Computed values

TASK on r2SCAN geometries gives InGaZnO₄ (R3m) containing 3.1×10²¹ cm⁻³ of Sb_Zn defects (25% of Zn sites) (layered Ga/Zn ordering, periodically repeated neutral impurities of C_s symmetry, r2SCAN lattice of the pure host crystal, spin-orbit coupling not included) (remark: not checked against measurements) a computed energy gap of the pure host crystal of 2.669 eV.
r2SCAN gives Cl at the coincidence-site interface formed by Cu(111) and 3C-SiC(1̄1̄1̄) with C termination (solute at the most compressed of the Cu sites, 0.72 nm² of interface per solute, matching 13:9 surface unit cells, rotated 13.9°, SiC at -1.4% and -1.4% strain) (remark: not checked against measurements; an idealized interface, with no sites tried inside the SiC) a segregation energy relative to a substitutional site in bulk Cu (negative = favorable segregation) of -0.77 eV.
PBE0-D3(BJ)/SMD//B3LYP-D4 gives the transformation of S(O)₂(OH)(OOH) plus GeH₂(GeH₃)₂ into H₂SO₄ plus GeH₂(GeH₃)(OGeH₃) under aqueous conditions (1 M in pure H2O, no dissociation, no explicit solvent waters) (remark: checked against only a few measurements) a change in Gibbs energy on reaction at 25 °C of -347.2 kJ/mol.
r2SCAN gives a free-standing 1.76 nm thick (111) film of Rh in Fm-3m (8 atomic layers, with 8 H atoms/nm² adsorbed in an ordered layer on the top face, 300 K, current along [10-1], by projection on atomic spheres) (remark: magnetic here, unlike the bulk, perhaps spuriously; functionals differ widely on its moments) a relative contribution of adsorbed hydrogen to the ballistic conductance of 0.1 %, a layer-resolved ballistic conductance fraction (layer 1 from the top) of 13.1 %, a layer-resolved ballistic conductance fraction (layer 2 from the top) of 13.6 %, a layer-resolved ballistic conductance fraction (layer 3 from the top) of 11.5 %, a layer-resolved ballistic conductance fraction (layer 4 from the top) of 11.9 % and a layer-resolved ballistic conductance fraction (layer 5 from the top) of 12.1 %.